Computed values

Formula & Space group & Functional & Result \\
\hline
PdPt3Si4 & I4mm & MACE-MPA-0 (machine-learned potential) & B$_0$ 183 GPa \\
BaSrPd$_4$P$_4$ & C2/m, monoclinic & DFT-PBE & mean atomic volume 18.6 Å^3/atom \\